We ran PBEsol on a neutral O-site vacancy (V_O) in Fr2MoOCl5 (I4mm, tetragonal) (36-atom cell, chemical potentials of the pure elements) (remark: doubtful: the cell isn't fully relaxed) and found that its formation energy is 3.62 eV. When a neutral Ag-site vacancy (V_Ag) in CoAg3C6N6 (P-31m, trigonal) (32-atom cell, chemical potentials of the pure elements) is calculated with PBEsol, the formation energy is 1.87 eV. When a neutral Sc-on-Ir antisite in Sc3Ir2Cu (P4/mmm) (24-atom cell, from the pure elements) is calculated with r2SCAN, the formation energy is 3.12 eV. We ran PBEsol on a neutral Si-site vacancy (V_Si) (8-fold site) in Co7Ge2Si2 (P3m1, trigonal) (33-atom cell, chemical potentials of the pure elements) and found that its formation energy is 2.14 eV. When a neutral Y-on-Pt antisite (next to 8 Pt and 4 Y) in YCrPt6 (P4/mmm) (32-atom cell, from the pure elements) is calculated with HSE06 (remark: doubtful: it includes the strain energy of another functional's geometry), the formation energy is -0.37 eV. When a neutral La-site vacancy (V_La) in La2CoCrO6 (R-3, rhombohedral) (40-atom cell, chemical potentials of the pure elements) is calculated with SOGGA, the formation energy is 7.69 eV. We ran PBEsol on a neutral Br vacancy in YTlGeBr6 (P312) (27-atom cell, from the pure elements) and found that its formation energy is 3.20 eV. When a neutral Ti-site vacancy (V_Ti) in TiRh4Zn2Al (P4/mmm, tetragonal) (32-atom cell, chemical potentials of the pure elements) is calculated with r²SCAN+rVV10+SOC, the formation energy is 4.67 eV.